[harmonic transition-state theory on RPBE//rev-vdW-DF2] the reaction Ru(dmbd)(CO)2* → Ru(CO)2* + dmbd* on Ru(10-15), dmbd: 2,3-dimethylbutadiene (remark: a bond is so stretched that an adsorbate may be little more than its pieces): lg(k_fwd/s⁻¹) at 200 °C = 8.3, lg(k_fwd/s⁻¹) at 300 °C = 9.0, lg(k_fwd/s⁻¹) at 400 °C = 9.5